Computed values

Formula; Symmetry; System; Theory; Result; experiment
MoReS4; -; atomically thin sheet; DFT (r2SCAN); "lattice constant a 3.110 Å; length of lattice vector b 11.38 Å; vertical distance between the top and bottom atoms 3.197 Å"; -
monoclinic RuCo2Ni3Al6; P2/m; In on the Al site (InAl) (site 2 of 3), doped with 4.17% indium; DFT (PBEsol); "lattice constant a 6.343 Å; length of lattice vector b 2.946 Å; lattice parameter c 8.082 Å; ⟨d⟩ from the doped site to its 14 NNs 2.729 Å; relative variation of the volume per atom 1.255 %"; -
TiRhCoIn; I-4m2; -; DFT (r2SCAN); "lattice constant a 4.388 Å; lattice parameter c 6.200 Å"; -
monoclinic K4AuCuAs2; C2/m; -; DFT (r2SCAN); "lattice constant a 7.656 Å; length of lattice vector b 9.967 Å; lattice parameter c 5.960 Å"; -
monoclinic ZnIn5Te8; C2; -; DFT (r2SCAN); "lattice constant a 8.967 Å; length of lattice vector b 12.60 Å; lattice parameter c 8.952 Å"; -
rhombohedral Y3ScO; R-3m; C on the O site (CO), substituted fraction x = 1/7; DFT (r2SCAN); "lattice constant a 6.926 Å; lattice parameter c 8.477 Å; ⟨d⟩ from the doped site to its 6 NNs 2.472 Å; relative variation of the volume per atom 1.263 %"; -
HfGe; Fm-3m; Al substituting for Ge, 1 in 16; DFT (r2SCAN); "lattice constant a 5.421 Å; ⟨d⟩ from the doped site to its 6 NNs 2.755 Å; relative variation of the volume per atom 0.220 %"; -
monoclinic PbCd3Se4; Pm; As on the Se site (AsSe) (site 1 of 4), doped with 12.5% arsenic; DFT (r2SCAN); "lattice constant a 7.321 Å; length of lattice vector b 4.363 Å; lattice parameter c 7.717 Å; ⟨d⟩ from the doped site to its 4 NNs 2.686 Å; relative variation of the volume per atom 0.857 %"; -
rutile-type iridium(IV) oxide; -; Se on the Ir site (SeIr), doped with 12.5% selenium; DFT (r2SCAN); "lattice constant a 4.509 Å; lattice parameter c 3.162 Å; ⟨d⟩ from the doped site to its 6 NNs 2.012 Å; relative variation of the volume per atom 0.970 %"; -
Zn4S3Te; P-4m2; Cd substituting for Zn (next to 4 S), 1 in 16; DFT (r2SCAN); "lattice constant a 3.980 Å; lattice parameter c 11.10 Å; ⟨d⟩ from the doped site to its 4 NNs 2.523 Å; relative variation of the volume per atom 1.619 %"; -
Sn3Ge5Si4; Pm; B substituting for Si (next to 3 Ge and 1 Si), 25% B; DFT (r2SCAN); "lattice constant a 6.949 Å; length of lattice vector b 3.958 Å; lattice parameter c 10.05 Å; ⟨d⟩ from the doped site to its 4 NNs 2.197 Å; relative variation of the volume per atom -6.395 %"; -
rhombohedral Co3CuS8; R-3; -; DFT (r2SCAN); "lattice constant a 7.869 Å; lattice parameter c 9.537 Å"; -
orthorhombic RuAl2; Fddd; Ag on the Al site (AgAl), substituted fraction x = 1/16; DFT (r2SCAN); "lattice constant a 4.704 Å; length of lattice vector b 8.003 Å; lattice parameter c 8.872 Å; ⟨d⟩ from the doped site to its 10 NNs 2.687 Å; relative variation of the volume per atom 1.249 %"; -
tetragonal ZnSnBi2; I-42d; -; DFT (r2SCAN); "lattice constant a 6.505 Å; lattice parameter c 13.12 Å; density 7.203 g cm⁻³; average nearest-neighbor distance ⟨dNN⟩ 2.777 Å; shortest interatomic contact 2.726 Å"; -
orthorhombic HHgOF; P212121; Br on the O site (BrO), substituted fraction x = 1/8; r2SCAN+D3(BJ); "lattice constant a 4.838 Å; length of lattice vector b 6.115 Å; lattice parameter c 7.095 Å; ⟨dNN⟩ at the dopant site 1.990 Å; relative variation of the volume per atom 4.187 %"; -
Cu2P; P4/nmm; -; DFT (r2SCAN); "lattice constant a 3.666 Å; lattice parameter c 5.711 Å; density 6.840 g cm⁻³; average nearest-neighbor distance ⟨dNN⟩ 2.320 Å; shortest interatomic contact 2.278 Å"; Cu2P (phase not stated): density 6.4 g/cm³